We ran r2SCAN with spin–orbit coupling on B19 CdMg (r2SCAN structure, axes b < a < c) and found that its ballistic conductance per area (across the (111) plane) is 0.597 ×10¹⁵ S/m². We ran HISS on a near-interface As dangling-bond trap with Al, Ga and In back bonds (one of each) for Al2O3 on As-terminated In0.5Ga0.5As(001) (1.1 Å into the In0.5Ga0.5As from interface 1, the upper As-terminated (001) face of In0.5Ga0.5As against Al2O3, total charge 0, reaction: As• + H2 → As-H + H) (remark: one path at one site in one model; the released atom ends up bonded, not free; not checked against measurements) and found that its energy of the initial state relative to the neutral dangling bond alone and H2 in the gas is 0.30 eV, its energy of the final state relative to the neutral dangling bond alone and H2 in the gas is -0.09 eV and its reaction energy from separated reactants to separated products is 1.65 eV. We ran HSE06 on r2SCAN+rVV10 geometries on m-phase ZrO2 (P21/c) with a germanium content of 6.25% of all cations (clamped to the polar phase's (001) plane at +2% biaxial strain, in its own lowest orientation, one quasi-random Zr30Ge2O64 cell) (remark: not checked against measurements) and found that its calculated band gap (counting any defect levels) is 5.2 eV. When RuCp2 adsorbed on Ru(0001), with a quarter layer of O in hcp hollows (2×2) (coverage 0.99 per nm², intact) is calculated with r2SCAN+rVV10, the shortest bond from adsorbate C to surface Ru is 2.37 Å, the shortest bond from adsorbate H to surface Ru is 1.95 Å, the largest change in C-H bond length on adsorption is 0.058 Å, the largest change in Ru-C bond length on adsorption is 0.024 Å and the largest change in C-C bond length on adsorption is 0.017 Å. We ran LDA on r2SCAN+rVV10 geometries on a freestanding (011)-oriented HfO2 thin film 8 cation layers thick, cut from the ferroelectric orthorhombic Pca2_1 phase (polar axis c, 1×2 cell, with 3 × (OH⁻ added on the positive face and H⁺ added on the negative face) per 74 Å² cell) (remark: not checked against measurements; it may have no barrier to the lower form; sensitive to the arrangement of H; only metastable) and found that its vacuum level at the polarization's positive face minus that at its negative face is 1.93 eV. When SiF2 on Mo(110) is calculated with RPBE//rev-vdW-DF2 (remark: the same calculation in rev-vdW-DF2 missed its lab check), the adsorption energy (negative if bound) is -1.92 eV and the formation energy (against HF(g), SiH4(g) and H2(g)) is -2.81 eV. When gaseous PH(tBu) (name: (tert-butyl)hydridophosphorus) is calculated with ωB97X-D3(BJ), the Hirshfeld charge on the P atom is 0.04 e, the Hirshfeld charge on the lone H on the central P is -0.02 e, the Hirshfeld charge on the tert-butyl ligand is -0.02 e, the Hirshfeld spin population on the P atom is 0.86, the Hirshfeld spin population on the lone H on the central P is 0.03 and the Hirshfeld spin population on the tert-butyl ligand is 0.10. We ran r²SCAN on SiGe:Tl (F-43m, [Tl] = 1.5×10²¹ cm⁻³, 6.25% of the Ge sublattice) (ordered alloy, periodic array of neutral dopants, at the undoped r2SCAN lattice, no spin-orbit coupling) (remark: the same calculation in HSE06 missed its lab check) and found that its optical effective mass (undoped host with as many holes in rigid bands) is 0.347 m_e and its unscreened plasma energy (undoped host with as many holes in rigid bands) is 2.41 eV. When the gas-phase dissociative electron attachment e⁻ + AsH(vinyl) → As(vinyl)⁻ + H is calculated with ωB97M-V//ωB97X-D3(BJ) (remark: not checked against measurements), the thermochemical threshold energy at 0 K is 1.89 eV. We ran r2SCAN+rVV10 on Hf(NEt2)4 adsorbed on hydroxylated anatase TiO2(001), with 4.7 terminal OH per nm² (coverage 0.39 per nm², intact) (remark: the gap nearly closes, so it's sensitive to the cell and method; the real surface's reconstruction is left out; at best metastable, as a reacted form is lower in r2SCAN+rVV10) and found that its shortest nonbonded distance from adsorbate H to surface Ti is 2.77 Å, its largest change in Hf-N bond length on adsorption is 0.013 Å and its largest change in C-C bond length on adsorption is -0.010 Å. When gaseous Zn(iBu) (name: isobutylzinc) is calculated with ωB97X-D3(BJ), the Hirshfeld charge on the Zn atom is 0.17 e, the Hirshfeld charge on the isobutyl ligand is -0.18 e, the Hirshfeld spin population on the Zn atom is 0.72 and the Hirshfeld spin population on the isobutyl ligand is 0.28. We ran one-shot HSE06 on r2SCAN+rVV10 orbitals and geometries on a freestanding 6-cation-layer (-201) slab cleaved from bulk C2/m β-Ga2O3 (indexed on a 12.2 × 3.0 × 5.8 Å cell, 2×1 cell, with 2 H2O taken up on each face per 45 Å² cell) (remark: not checked against measurements; sensitive to the arrangement of H; the k-mesh can miss a band edge) and found that its electron affinity (from the bulk band edge, mean of both faces) is 4.72 eV.